Simulation summary

## RhMoZr2 in #225
r²SCAN+rVV10+SOC results
formation energy per atom: -0.45 eV/atom

## NbWB in Cmcm
TM results
formation energy per atom: -0.58 eV/atom

## Sn2ReZrS8 in #12
HSE06 results
formation energy per atom: -0.63 eV/atom

## palladium monosilicide in #129
SCAN results
remark: doubtful: it includes the strain energy of another functional's geometry
formation energy per atom: -0.53 eV/atom
lab value: PdSi (Pnma): formation enthalpy = -57.8 kJ/mol, or -0.3 eV/atom

## Pb6PtPdSr2 in #38
WC results
remark: doubtful: it includes the strain energy of another functional's geometry
formation energy per atom: -0.39 eV/atom

## V3PtN in Pm-3m
LAK results
formation energy per atom: -0.85 eV/atom

## CoIrMnGe in #216
SCAN results
remark: doubtful: it includes the strain energy of another functional's geometry
formation energy per atom: -0.45 eV/atom

## chalcopyrite CuGaSe2 in I-42d
vdW-DF3-opt2 results
remark: doubtful: it includes the strain energy of another functional's geometry
formation energy per atom: -0.44 eV/atom
lab value: formation enthalpy = -316.6 kJ/mol

## InZnMo4C2 in #187
SOGGA11 results
formation energy per atom: -0.14 eV/atom

## SiGeS2Se2 in #4
BEEF-vdW results
formation energy per atom: -0.46 eV/atom

## AlSnSe2 in I4/mcm
r2SCAN results
formation energy per atom: -0.67 eV/atom

## Cu2LaSiAs in #107
PET-OMAD-S (machine-learned potential) results
formation energy per atom: -0.65 eV/atom

## HgPb2SeTe2 in #44
PET-OMat-S (machine-learned potential) results
formation energy per atom: -0.28 eV/atom

## ScIn2AlN4 in P2/m
TM results
formation energy per atom: -0.67 eV/atom

## PtIrW2 in #123
PET-OMat-S (machine-learned potential) results
formation energy per atom: -0.25 eV/atom

## Cd4S2SeTe in #99
PBEsol results
formation energy per atom: -0.43 eV/atom